Simulation summary

According to HSE06 hybrid DFT, Mg2AsBiO6 in R3 (on the lattice of Mg2ScBiO6) has an effective mass of electrons of 0.70 m₀.
At the r2SCAN meta-GGA level, Ba<sub>2</sub>LaBiO<sub>6</sub> in R-3, #148 shows an effective mass of electrons of 0.53 m₀.
At the r2SCAN+rVV10+SOC level, Ag<sub>7</sub>Zr<sub>6</sub>F<sub>31</sub> in R-3, #148 shows an effective mass of electrons of 0.72 m₀.
According to r2SCAN meta-GGA, ordered Cs<sub>0.75</sub>Na<sub>0.25</sub>S in Immm, #71 has an effective mass of electrons of 0.55 m₀.
According to MS-PBEl, Hf2Sn3S10 in C2/m has an effective mass of electrons of 0.60 m₀.
At the HSE12 level, C8H18N2Te4 in C2/m (+1.5% biaxial strain in the (100) plane) shows an effective mass of electrons of 1.14 m₀.
At the WC level, a sheet of MgI2 shows an effective mass of electrons of 0.39 m₀.
According to rev-vdW-DF2, N2O in Pnma (remark: doubtful: the differences between the cells may be largely numerical noise or rounding) has an effective mass of electrons of 1.88 m₀.
At the GGA-PBEsol level, Ba<sub>2</sub>TiSnO<sub>6</sub> in P4/mmm, #123 (applied [001]–[110] shear of +3.6%) shows an effective mass of electrons of 0.39 m₀.
According to r2SCAN meta-GGA, BaYAlO<sub>4</sub> in I4mm, #107 has an effective mass of electrons of 0.55 m₀.
According to r2SCAN meta-GGA, BAlN<sub>2</sub> in Pca2<sub>1</sub>, #29 (under biaxial strain of +3% in the (001) plane, other dimensions fixed) has an effective mass of electrons of 0.66 m₀.
At the DFT-LDA level, C<sub>2</sub>Cl<sub>4</sub>N<sub>3</sub>As in Cmcm, #63 shows an effective mass of electrons of 1.43 m₀.
At the TPSS level, Bi2Si3O9 in P63/m shows an effective mass of electrons of 0.84 m₀.
According to r2SCAN+rVV10, ordered W<sub>0.75</sub>Mo<sub>0.25</sub>O<sub>3</sub> in Pmmm, #47 (+0.8% (010) biaxial strain) (remark: doubtful) has an effective mass of electrons of 0.24 m₀.
According to r2SCAN meta-GGA, Cd<sub>5</sub>Zn<sub>2</sub>Se<sub>3</sub>Te<sub>4</sub> in R3m, #160 has an effective mass of electrons of 0.10 m₀.
At the r2SCAN+D3(BJ) level, C<sub>5</sub>H<sub>7</sub>Cl<sub>2</sub>N<sub>5</sub> in Pnma, #62 shows an effective mass of electrons of 2.28 m₀.
At the HSE06 hybrid DFT level, CaPdO<sub>3</sub> in P6<sub>3</sub>/mmc, #194 (at a pressure of 12 GPa) shows an effective mass of electrons of 0.79 m₀.
At the mBJ level, CaZnO<sub>2</sub> in Pmmn, #59 (+2.4% (001) biaxial strain) shows an effective mass of electrons of 0.42 m₀.
According to rSCAN, Ba3GeS4 in P4/mmm has an effective mass of electrons of 0.28 m₀.
According to GGA-PBEsol, Ba<sub>3</sub>ZrTi<sub>2</sub>O<sub>9</sub> in Amm2, #38 (at a pressure of 3 GPa) has an effective mass of electrons of 0.60 m₀.
According to r2SCAN+D3(BJ), C<sub>9</sub>H<sub>11</sub>ClN<sub>2</sub>O in P-1, #2 (at a pressure of 1 GPa) (remark: doubtful) has an effective mass of electrons of 4.98 m₀.
At the PBEsol+D3(BJ) level, Cu<sub>2</sub>CdGeS<sub>3</sub>Se in Cm, #8 (remark: doubtful: the gap is so narrow that the bands may be inverted) shows an effective mass of electrons of 0.06 m₀.
At the GGA-PBEsol level, SrAg<sub>2</sub>Te<sub>2</sub> in C2/c, #15 shows an effective mass of electrons of 0.34 m₀.
According to r2SCAN+D3(BJ), Zr<sub>2</sub>Pt<sub>2</sub>S<sub>6</sub>TeSe in P1, #1 (remark: doubtful) has an effective mass of electrons of 0.39 m₀.
At the MS2 level, Al6TeO12 in R-3 shows an effective mass of electrons of 0.48 m₀.
According to HLE16, CS<sub>2</sub> in P4<sub>2</sub>/mnm, #136 (at a pressure of 4 GPa) has an effective mass of electrons of 1.73 m₀.
At the GLLB-SC level, stishovite (SiO<sub>2</sub>) in P4<sub>2</sub>/mnm, #136 shows an effective mass of electrons of 0.45 m₀. Experimentally, SiO2 (amorphous) has an electron mass of 0.5 m_e (film, tunnelling effective mass, thermally grown thin oxide, Fowler-Nordheim tunnelling).
According to MVS, BaAgAsS<sub>4</sub> in I-4, #82 has an effective mass of electrons of 3.32 m₀.
At the rev-vdW-DF2 level, AsF<sub>4</sub> in P1, #1 shows an effective mass of electrons of 1.58 m₀.
According to rVV10, C<sub>3</sub>H<sub>5</sub>N<sub>9</sub> in P-1, #2 has an effective mass of electrons of 2.42 m₀.
At the sX-LDA level, Pb<sub>2</sub>ZnO<sub>3</sub> in P-3m1, #164 shows an effective mass of electrons of 0.27 m₀.
At the GGA-PBEsol level, Fr<sub>2</sub>NiF<sub>6</sub> in Fm-3m, #225 (under biaxial strain of +1.5% in the (001) plane, other dimensions fixed) (remark: doubtful) shows an effective mass of electrons of 5.47 m₀.